Within DFT-HSE06, Sc on a lattice site (ScSi) in Si (charge 0, spin 1/2, about Cs symmetry, nucleus: Si with 3 Si at 2.32 Å and 1 Sc at 2.67 Å, with the most spin) (remark: sensitive to the k-mesh) is found to have a net spin within the atom's Voronoi cell of 0.397 electrons, a PAW-sphere s spin population of the atom of 0.012 electrons, an integrated p spin density inside the atomic PAW sphere of 0.157 electrons and a d-projected spin magnetization within the atom's PAW sphere of 0.002 electrons.